DFT results

CaSi6N8 (space group Imm2); PBEsol; electron effective mass: 1.45 m_0
double perovskite YNaCs2Cl6; PBEsol; electron effective mass: 1.34 m_0
NaLaZr2O6 (space group Pmma), +1.2% biaxial strain in the (010) plane; PBE; electron effective mass: 0.79 m_0
SrBa3O2Br4 (space group Cm), using the Ba3SrO2I4 cell parameters; PBE; electron effective mass: 0.39 m_0
MoKS2 (space group P-1); PBE; electron effective mass: 0.57 m_0
ScInSi2O7 (space group C2), +1.5% shear strain between [010] and [001]; PBE; electron effective mass: 0.54 m_0
tetragonal TiPbO3 (space group P4mm), ε_[110] = +1.5%, uniaxial; PBE (remark: doubtful); electron effective mass: 1.03 m_0
Lu2La2N3F3 (space group Pm), (001)-plane biaxial strain: +2%, cell clamped out of plane; PBEsol; electron effective mass: 0.72 m_0